Computed values

orthorhombic Ti-Nb-Mo compound TiNbMo2(010) surface (Imm2, orthorhombic), 4.4 Å film / LDA / density of states within about 0.2 eV of the Fermi level 1.288 states/eV per atom
tetragonal copper monoxide(101) surface (P42/mmc, tetragonal), 7.6 Å film / PBEsol / surface energy 0.76 J/m2
Au5Sn (R32), Pd substituting for Au (next to 10 Au and 2 Sn), 20% Pd / PBEsol / density of states within about 0.4 eV of the Fermi level 0.341 states/eV per atom
monoclinic potassium sodium indium phosphide K2NaInP2 (C2/c, monoclinic), substitutional tin impurity at the indium site, 1 in 4 / SevenNet-0 (machine-learned potential) / substitution energy 0.20 eV